Computed values

tetragonal HfO₂ (001)/orthorhombic BaTiO₃ (100) interface | r2SCAN+rVV10 | work of separation 1.65 J/m² | shortest distance across 1.92 Å | interface dipole 0.70 eV
β-Ga2O3/β-Al0.75In0.25GaO3 on β-Al1.25In0.5Ga0.25O3(−201) | a dielectric-dependent hybrid + spin-orbit coupling | electron barrier from the first layer into the second 0.561 eV | calculated first layer's gap 4.957 eV | calculated second layer's gap 5.436 eV
tetragonal AgGaS₂ (101)/tetragonal AuBr (001) interface | r2SCAN+rVV10 | work of separation 0.22 J/m² | shortest distance across 3.03 Å | interface dipole 0.31 eV
W (110) (Im3̄m)/cubic LaN (100) interface | r2SCAN+rVV10 (remark: this method failed a lab check: work of separation) | work of separation 2.33 J/m²
O-terminated diamond (001) contacted by LaSn₃ | r²SCAN | interface energy -4.40 J/m²
hexagonal ThIr₅ (0001)/cubic SrN₂O₆ (111) interface | r2SCAN+rVV10 | shortest distance across 2.07 Å | interface dipole -0.16 eV
Si (111) contacted by TaSi₂, with segregated Ti | r2SCAN with HSE06 band edges (remark: this method failed its lab check) | electron barrier 0.48 eV | hole barrier 0.63 eV
tetragonal MnPt (110)/rhombohedral RbDyS₂ (0001) interface | r2SCAN+rVV10 (remark: this method failed a lab check: work of separation) | work of separation 0.38 J/m²